DFT results

1. H-capped germanium (100)-(2×1) surface, one H on each atom of the dimers, reaction Ge-H* + SiHCl3 → Ge-Cl* + SiH2Cl2, 1.28 nm² cell: optB88-vdW//r2SCAN+rVV10 (remark: r2SCAN+rVV10 missed its lab check on barriers) surface reaction barrier starting from the adsorbed state 1.19 eV, saddle-point energy relative to the isolated reactants 0.79 eV
2. ruthenium (0001) with 100% of its fcc hollows filled by adsorbed H, reaction Hf(MeCp)2Me(OMe) → Hf(MeCp)2(OMe)* + Me* (Hf(MeCp)2Me(OMe) = methoxo(methyl)bis(methylcyclopentadienyl)hafnium), 1.01 nm² cell: optB88-vdW//r2SCAN+rVV10 (remark: r2SCAN+rVV10 missed its lab check on barriers; crowded by its periodic images; from a constrained structure, not a true saddle) surface reaction barrier starting from the adsorbed state 0.91 eV
3. bare Co(0001), reaction Ru(PhEt)(Et-chd) → Ru(PhEt)* + Et-chd* (Ru(PhEt)(Et-chd) = (1-ethyl-1,4-cyclohexadiene)(ethylbenzene)ruthenium), 1.47 nm² cell: rev-vdW-DF2//r2SCAN+rVV10 (remark: r2SCAN+rVV10 missed its lab check on barriers; from a constrained structure, not a true saddle; the adsorbed molecule has a nearly broken bond) surface reaction barrier starting from the adsorbed state 1.23 eV
4. non-crystalline RuO₂ skin on Ru(0001) carrying 3.8 OH groups per nm² (native oxide of ruthenium, modelled), reaction O-H* + hexyne → O-(hexyne·H)* (hexyne = 3-hexyne), 1.57 nm² cell: RPBE//r2SCAN+rVV10 (remark: r2SCAN+rVV10 missed its lab check on barriers; a structure isn't fully relaxed; its electronic state is in doubt; one patch of a glass that a learned potential made; other bonds change too; the path was followed in a higher electronic state) surface reaction barrier starting from the adsorbed state 1.23 eV, saddle-point energy relative to the isolated reactants 1.91 eV, highest energy barrier from a minimum lying on the path itself 2.11 eV
5. Si(110), with one H on each top Si atom, reaction Si-H* + HfCl4 → Si-Cl* + HfHCl3, 1.25 nm² cell: r2SCAN+rVV10 (remark: this method missed its lab check on barriers) surface reaction barrier starting from the adsorbed state 1.38 eV, saddle-point energy relative to the isolated reactants 1.01 eV
6. amorphous HfO₂ with 6.7×10¹⁴ OH/cm², reaction O-[C4H12NSi]* + MoCl5 → O-MoCl4* + [C4H12NSi]Cl at a full inhibitor layer of bis(dimethylamino)dimethylsilane (bound by SiMe2(NMe2)2 + H* → SiC4H12N* + C2H7N; 1.7 per nm²), less one molecule per cell,, 1.19 nm² cell: r2SCAN+rVV10 (remark: not checked against measurements; its electronic state is in doubt; one patch of a glass that a learned potential made) surface reaction barrier starting from the adsorbed state 0.77 eV
7. a-Si₂N₂O (NH₂: 1.7 nm⁻², OH: 3.4 nm⁻², NH: 3.4 nm⁻²), reaction N-H* + Ru(PhEt)(Et-chd) → N-Ru(Et-chd)(PhEt·H)* (Ru(PhEt)(Et-chd) = (1-ethyl-1,4-cyclohexadiene)(ethylbenzene)ruthenium), 1.18 nm² cell: rev-vdW-DF2//r2SCAN+rVV10 (remark: r2SCAN+rVV10 missed its lab check on barriers; a lower path may exist; crowded by its periodic images; its edge-sharing tetrahedra may be unusually reactive; one patch of a glass that a learned potential made; the slab has a lower form) surface reaction barrier starting from the adsorbed state 2.04 eV, saddle-point energy relative to the isolated reactants 1.20 eV
8. bare Cu(111) slab, reaction SiC4H11* → C4H9* + SiH* + H* at a full inhibitor layer of butylsilane (bound by SiH3(nBu) → SiC4H11* + ½ H2; 6.1 per nm²), 1.48 nm² cell: optB88-vdW//r2SCAN+rVV10 (remark: r2SCAN+rVV10 missed its lab check on layers' densities and losses; a higher saddle may lie on the way; a surface atom is also pulled from its site) energy barrier 2.04 eV